At the r2SCAN level, Co6AlGe in P4/mmm shows a magnetization of 1.18 T and a spin polarisation P(EF) of -15 %.

At the r2SCAN level, perovskite-type BLuRh3 shows an average Bader volume of Lu of 13.1 Å³, an average Bader volume of Rh of 17.2 Å³ and an average Bader volume of B of 6.3 Å³.

According to r2SCAN, Mo6NiTe8 in No. 1 has a Ni-site Vzz of -4.80 ×10²¹ V/m², an EFG asymmetry parameter η at the Ni site of 0.68, an unsigned quadrupole coupling constant (QCC) of Ni of 18.8 MHz and a highest-frequency Ni NQR line of 10.1 MHz.

According to r2SCAN+U+rVV10, Cl4CsMnTl in No. 11 has a splitting between the top valence band and the next same-spin band of 0.11 eV.

According to r2SCAN, CaMg5Pd2 in No. 71 (remark: metallic, and in good metals electrons carry most of the heat) has a Pugh's ratio B/G of 2.46, a vl of 4.60 km s⁻¹, a shear wave velocity of 2.36 km s⁻¹, a mean acoustic wave velocity of 2.65 km s⁻¹, a θD of 282 K and a κph,min of 0.66 W m⁻¹ K⁻¹.

According to r2SCAN, zinc cadmium thiocyanate (CdZn(SCN)4) in No. 82 has a per-atom electron population of the occupied N(2p) states of 3.8, a N 2p-band center vs. VBM (occupied states) of -3.53 eV, a per-atom electron population of the occupied S(3p) states of 4.3 and a S 3p-band center vs. VBM (occupied states) of -1.95 eV.

At the r2SCAN level, Co5V in No. 65 shows a real dielectric function ε1(633 nm) of -0.24 and an imaginary part of the dielectric constant at a wavelength of 633 nm of 31.

At the r2SCAN level, RhPdGe2 in Pmc21 shows a free-carrier plasma energy without interband screening of 3.65 eV, a lowest of the three principal unscreened plasma energies of 2.45 eV, a lowest plasmon energy of 18.86 eV, a solar absorptance αs (opaque) of 47 %, a T_vis of a 10 nm film of 20 % and a spectral extent of optical hyperbolicity of 0.00 eV.